DFT results

Formula; Symmetry; Case; Functional; Result
cubic AlNiPb; F4̄3m; -; HSE; "electronic DOS in a window of about ±0.2 eV centered on the Fermi energy 0.271 states/eV per atom; average electron speed at the Fermi level 12.07 10⁵ m/s"
rhombohedral N₇Nb₂Ti₃V₂; R3m; at 20 GPa; GGA-PBEsol; electronic DOS in a window of about ±0.4 eV centered on the Fermi energy 0.521 states/eV per atom